We ran DFT (r2SCAN) on Hf2CrNi9 in P4/mmm and found that its plasma frequency is 2.57 eV, its rms Fermi velocity is 2.06 ×10⁵ m/s, its resistivity times mean free path is 25.4 ×10⁻¹⁶ Ω m², its lowest plasma frequency is 2.14 eV, its highest plasma frequency is 2.77 eV and its resistivity times mean free path along best axis is 20.2 ×10⁻¹⁶ Ω m². When Ni<sub>4</sub>Rh<sub>7</sub>Ir in #2 is calculated with hybrid DFT (HSE06), the calculated band gap is 0.0 eV. We ran r2SCAN+U+rVV10 on (VO)2F4·3H2O in C2/c and found that its energy of formation is -1.9 eV per atom. When Ca2Zn2In3 in Cmcm is calculated with DFT (r2SCAN), the mean Bader basin volume (Ca) is 15.7 Å³, the mean Bader basin volume (Zn) is 21.5 Å³ and the mean Bader basin volume (In) is 32.9 Å³. When Ca<sub>2</sub>ScHfAs<sub>4</sub> in #10 is calculated with DFT (r2SCAN), the permittivity at 633 nm (ε1) is 4.2 and the permittivity at 633 nm (ε2) is 10. When potassium tetraborate (K<sub>2</sub>B<sub>4</sub>O<sub>7</sub>) in #2 is calculated with hybrid DFT (HSE06), the calculated band gap is 6.6 eV. We ran r2SCAN+U on Ba<sub>2</sub>CuF<sub>6</sub> in #12 and found that its energy above hull is 18 meV/atom and its density is 5.74 g/cm³. We ran DFT (r2SCAN) on Sr<sub>4</sub>Ir<sub>6</sub>O<sub>19</sub> in #197 and found that its bulk modulus is 112 GPa. When LaAuZn<sub>2</sub>Al in #44 is calculated with DFT (r2SCAN), the unscreened plasma energy of free electrons is 4.85 eV, the least unscreened plasma energy over polarisations is 4.27 eV, the lowest plasmon is 12.38 eV, the plasmonic quality −ε1/ε2 at 633 nm is 0.33, the sunlight absorbed by an opaque piece is 37 % and the daylight through a 10 nm film is 28 %. We ran DFT (r2SCAN) on GdMgPt in #189 and found that its shear modulus is 27.7 GPa, its Young's modulus is 75.3 GPa, its Poisson ratio is 0.36, its density is 9.66 g/cm³, its hydrostatic bulk modulus is 88.4 GPa and its universal anisotropy index is 0.56. We ran DFT (r2SCAN) on FeCo3 in Imma and found that its elastic constant (C11) is 294 GPa, its elastic constant (C12) is 154 GPa, its elastic constant (C13) is 160 GPa, its elastic constant (C22) is 381 GPa, its elastic constant (C23) is 72.8 GPa and its elastic constant (C33) is 380 GPa. When BaBiO<sub>2</sub>F in #11 is calculated with r2SCAN shifted to the HSE06 gap, the refractive index at long wavelengths is 1.85, the electronic permittivity is 3.43, the refractive index at 589 nm is 1.90, the birefringence at long wavelengths is 0.111, the birefringence at 589 nm is 0.130 and the Abbe number is 23. When Sc4CS in Imma is calculated with DFT (r2SCAN), the mean Bader basin volume (Sc) is 16.6 Å³, the mean Bader basin volume (C) is 24.6 Å³ and the mean Bader basin volume (S) is 25.4 Å³. When Cr<sub>3</sub>(P<sub>2</sub>O<sub>7</sub>)<sub>2</sub> in #2 is calculated with hybrid DFT (HSE06), the calculated least direct gap is 3.39 eV. We ran r2SCAN+U on Li<sub>6</sub>CoCl<sub>8</sub> in #225 and found that its bulk over shear modulus is 1.53, its longitudinal sound speed is 4.93 km/s, its transverse sound speed is 2.92 km/s, its mean sound speed is 3.23 km/s, its Debye temperature is 368 K and its minimum lattice thermal conductivity is 0.88 W/(m K). We ran DFT (r2SCAN) on BaAg5In2 in Immm and found that its electrons per atom (filled shells, Ba 5p) is 6.0, its band centre from the Fermi level (filled shells, Ba 5p) is -13.79 eV, its electrons per atom (filled shells, Ag 4d) is 9.8, its band centre from the Fermi level (filled shells, Ag 4d) is -4.82 eV, its electrons per atom (filled shells, In 5s) is 1.5 and its band centre from the Fermi level (filled shells, In 5s) is -5.44 eV.